Simulation summary

Q: What does r2SCAN give for TiNb15Co16Ge12Si4 [I-43m, no. 217]?
A: The modulus of rigidity is 105 GPa and the modulus of elasticity in tension is 267 GPa.

Q: What does r2SCAN give for IrPd2Al2Pb [P4/nmm, no. 129]?
A: The modulus of rigidity is 37 GPa and the modulus of elasticity in tension is 96 GPa.

Q: What does r2SCAN give for HfGe2 [Pmmn]?
A: The modulus of rigidity is 63 GPa and the modulus of elasticity in tension is 160 GPa.

Task: estimate the r2SCAN+rVV10 result for Cd4Te3S [Pmm2, no. 25].
Answer: modulus of rigidity 14 GPa and modulus of elasticity in tension 38 GPa

Task: estimate the r2SCAN result for SrNdScGeO6 [Pc, no. 7].
Answer: modulus of rigidity 96 GPa and modulus of elasticity in tension 244 GPa

Q: What does r2SCAN give for Ta2MoS6 [P6_3/mcm, no. 193]?
A: The modulus of rigidity is 26 GPa and the modulus of elasticity in tension is 64 GPa.

Q: What does r2SCAN+rVV10 give for In2WO4 [P2_12_12_1, no. 19]?
A: The modulus of rigidity is 8 GPa and the modulus of elasticity in tension is 20 GPa.

Task: estimate the r2SCAN result for NaTi9Ta4NS25 [P3].
Answer: modulus of rigidity 17 GPa and modulus of elasticity in tension 42 GPa

Q: What does r2SCAN give for Ba2Sc7Hf2In3C3O2 [P4mm, no. 99]?
A: The modulus of rigidity is 41 GPa and the modulus of elasticity in tension is 101 GPa.

Q: What does r2SCAN give for CuGeSi3As3 [Pmn2_1, no. 31]?
A: The modulus of rigidity is 52 GPa and the modulus of elasticity in tension is 129 GPa.

Task: estimate the r2SCAN result for CsBa2ReO6 [P2_1/c, no. 14].
Answer: modulus of rigidity 25 GPa and modulus of elasticity in tension 68 GPa

Task: estimate the r2SCAN result for NiRu3IrPt2 [Pnma, no. 62].
Answer: modulus of rigidity 121 GPa and modulus of elasticity in tension 319 GPa

Q: What does r2SCAN+rVV10 give for LiCuCdSiSe4 [P21/c]?
A: The modulus of rigidity is 14 GPa and the modulus of elasticity in tension is 37 GPa.

Q: What does r2SCAN+rVV10 give for Ca3MgCdSb2Te2 [R3m, no. 160]?
A: The modulus of rigidity is 27 GPa and the modulus of elasticity in tension is 68 GPa.

Task: estimate the r2SCAN+rVV10 result for SrLaBiTe [P4/mmm, no. 123].
Answer: modulus of rigidity 27 GPa and modulus of elasticity in tension 68 GPa

Q: What does PBEsol give for Zr4BN [Imma]?
A: The modulus of rigidity is 66 GPa and the modulus of elasticity in tension is 169 GPa.

Task: estimate the r2SCAN result for Ti4Ta2Sn3C4 [R3m, no. 160].
Answer: modulus of rigidity 107 GPa and modulus of elasticity in tension 262 GPa

Q: What does r2SCAN+rVV10 give for NaTaSe2 [P-6m2, no. 187]?
A: The modulus of rigidity is 44 GPa and the modulus of elasticity in tension is 109 GPa.

Task: estimate the r2SCAN result for BaCu2SnS4 [C2221].
Answer: modulus of rigidity 16 GPa and modulus of elasticity in tension 41 GPa

Q: What does r2SCAN+rVV10 give for Li3Ba3Sm2ScO9 [C222_1, no. 20]?
A: The modulus of rigidity is 49 GPa and the modulus of elasticity in tension is 127 GPa.

Q: What does r2SCAN give for MoCr4C4N [P321, no. 150]?
A: The modulus of rigidity is 260 GPa and the modulus of elasticity in tension is 630 GPa.

Q: What does r2SCAN+rVV10 give for BiScO4 [P2/c, no. 13]?
A: The modulus of rigidity is 36 GPa and the modulus of elasticity in tension is 100 GPa.

Task: estimate the r2SCAN result for CoAl32N31 [P-43m, no. 215].
Answer: modulus of rigidity 122 GPa and modulus of elasticity in tension 304 GPa

Task: estimate the r2SCAN+rVV10 result for KBeAs [P6_3/mmc, no. 194].
Answer: modulus of rigidity 35 GPa and modulus of elasticity in tension 83 GPa